- Bi5SbSe2Te7 (space group P1), substitutional phosphorus impurity at the selenium site (P_Se) (next to 6 Bi), 1-in-4 replacement: PET-MAD-S 1.6+D3(BJ) (machine-learned potential) ΔE_sub 1.51 eV
- monoclinic Pt3Si, substitutional iridium impurity at the platinum site (Ir_Pt) (site 2 of 3), 1-in-24 replacement: r2SCAN+SOC (remark: doubtful: it includes the strain energy of another functional's geometry) ΔE_sub 0.47 eV
- AlGa2Pt4Sr (space group R-3m), substitutional sodium impurity at the strontium site (Na_Sr), 1-in-4 replacement: PBEsol ΔE_sub 1.89 eV
- Pb2MgS2Se (space group P3m1), substitutional chlorine impurity at the selenium site (Cl_Se), 1-in-4 replacement: r2SCAN ΔE_sub -0.22 eV
- 15R-silicon carbide, substitutional ruthenium impurity at the silicon site (Ru_Si) (site 2 of 5), 1-in-20 replacement: OFR2 (remark: doubtful: it includes the strain energy of another functional's geometry) ΔE_sub 3.85 eV
- W3TaSe6Te2 (space group P-6m2), substitutional niobium impurity at the tungsten site (Nb_W) (next to 3 Se and 3 Te), 1-in-9 replacement: rVV10 ΔE_sub -1.02 eV
- IrBaNaH6 (space group F-43m), substitutional manganese impurity at the iridium site (Mn_Ir), 1-in-4 replacement: MS0 (remark: doubtful: it includes the strain energy of another functional's geometry) ΔE_sub 2.18 eV
- powellite (calcium molybdate), substitutional ruthenium impurity at the molybdenum site (Ru_Mo), 1-in-4 replacement: mBEEF (remark: doubtful: it includes the strain energy of another functional's geometry) ΔE_sub 5.63 eV
- cadmium iodide (space group P-3m1), substitutional selenium impurity at the iodine site (Se_I) (site 2 of 5), 1-in-30 replacement: r2SCAN+rVV10 (remark: doubtful: it includes the strain energy of another functional's geometry) ΔE_sub 1.92 eV
- FeCr3Mo2 (space group R-3m), substitutional lead impurity at the molybdenum site (Pb_Mo), 1-in-8 replacement: PBEsol ΔE_sub 1.57 eV
- IrZnF6 (space group R-3), substitutional antimony impurity at the iridium site (Sb_Ir), 1-in-4 replacement: BLYP (remark: doubtful: it includes the strain energy of another functional's geometry) ΔE_sub -1.87 eV
- zirconium monosulfide (space group P4/nmm), substitutional hafnium impurity at the zirconium site (Hf_Zr), 1-in-16 replacement: OFR2 (remark: doubtful: it includes the strain energy of another functional's geometry) ΔE_sub 0.44 eV
- In6P3As2Sb (space group P1), substitutional germanium impurity at the arsenic site (Ge_As), 1-in-6 replacement: HSE06 ΔE_sub 1.74 eV
- Na3InCl6 (space group R-3), Se substituting for Cl, 1 in 18: HSE06 ΔE_sub 2.68 eV
- KB3S5 (space group P1), substitutional aluminum impurity at the boron site (Al_B) (site 2 of 3), 1-in-12 replacement: PET-OMAD-S (machine-learned potential) ΔE_sub -0.86 eV
- VNb2TaN4 (space group Pmm2), substitutional lead impurity at the tantalum site (Pb_Ta), 1-in-4 replacement: r2SCAN ΔE_sub 7.90 eV
- Ir4Zr3 (space group R-3), substitutional platinum impurity at the iridium site (Pt_Ir) (14-fold site), 1-in-16 replacement: HSE06 (remark: doubtful: it includes the strain energy of another functional's geometry) ΔE_sub -0.67 eV
- Ga4CuAg (space group P4/mmm), substitutional lead impurity at the silver site (Pb_Ag), 1-in-4 replacement: r2SCAN ΔE_sub 0.68 eV
- W4Ti4C5 (space group R3m), substitutional phosphorus impurity at the carbon site (P_C) (site 2 of 3), 1-in-10 replacement: r2SCAN ΔE_sub 1.97 eV
- Ti2WC2Si (space group P6_3/mmc), substitutional bismuth impurity at the silicon site (Bi_Si), 1-in-8 replacement: HSE06 ΔE_sub 1.68 eV
- Ba3TiSn2O9 (space group P-3m1), Pb substituting for Sn, 1 in 4: revTPSS (remark: doubtful: it includes the strain energy of another functional's geometry) ΔE_sub 2.92 eV
- W3Ta4 (space group R-3m), substitutional hafnium impurity at the tantalum site (Hf_Ta) (next to 4 Ta and 4 W), 1-in-16 replacement: r2SCAN ΔE_sub 0.63 eV
- Se2Cl (space group C2/m), substitutional phosphorus impurity at the selenium site (P_Se) (3-fold site), 1-in-24 replacement: HSE06+D3(BJ) (remark: doubtful: it includes the strain energy of another functional's geometry) ΔE_sub 0.32 eV
- NpH2 (space group Fm-3m), Hf substituting for Np, 1 in 16: LDA (remark: not the ground state) ΔE_sub -2.18 eV
- MgY2HfO6 (space group P21/c), N substituting for O (site 3 of 3), 1 in 24: HSE06 ΔE_sub 5.66 eV
- Al2ZnNiIr2Zr3 (space group Cm), substitutional titanium impurity at the zirconium site (Ti_Zr) (site 1 of 2), 1-in-9 replacement: LDA (remark: doubtful: it includes the strain energy of another functional's geometry) ΔE_sub 0.39 eV
- W2OF8 (space group C2/m), Nb substituting for W, 1 in 6: PET-OMAD-S (machine-learned potential) (remark: doubtful: it includes the strain energy of another functional's geometry) ΔE_sub -3.09 eV
- rutile TiO2 (space group P42/mnm), Ni substituting for Ti, 1 in 16: r2SCAN ΔE_sub 8.07 eV
- lead dioxide (space group Pnma), substitutional platinum impurity at the lead site (Pt_Pb), 1-in-8 replacement: LDA (remark: doubtful: it includes the strain energy of another functional's geometry) ΔE_sub 0.67 eV
- arsenic triselenide, substitutional bromine impurity at the selenium site (Br_Se) (3-fold site) in a sheet, 1-in-27 replacement: HSE06 (remark: doubtful: it includes the strain energy of another functional's geometry) ΔE_sub -0.23 eV
- V4C2PS (space group P-6m2), substitutional boron impurity at the carbon site (B_C), 1-in-8 replacement: HSE06 ΔE_sub -0.08 eV
- YbOs2 (space group P63/mmc), Ta substituting for Yb, 1 in 12: r2SCAN (remark: doubtful) ΔE_sub 0.69 eV